Computed values

Calculations on the titanium vanadium oxide Ti2VO5 in C2/c, No. 15 (gap: HSE06, wavelength: 589, thickness: 30) with r2SCAN+U yield a theoretical Kane parameter Ep for the transition across the lowest direct bandgap of 0.03 eV.
With r²SCAN, we obtain for the titanium vanadium carbide TiV2C2 in Immm, No. 71 a frequency of the highest optical mode at q = 0 neglecting LO–TO splitting of 694 cm^-1, a minimum optical vibrational frequency of 222 cm^-1 and a phonon ω_rms of 465 cm^-1.